amorphous phase of InGaZnO₄ (3 K/ps quench), Zn atom (bonded to 4 O at 1.87 to 2.09 Å), pristine, quenched model 8 | HSE06 on r2SCAN geometries (remark: such values missed their lab check; a learned potential made the glass) | electric quadrupole interaction constant C_Q(⁶⁷Zn): 23.1 MHz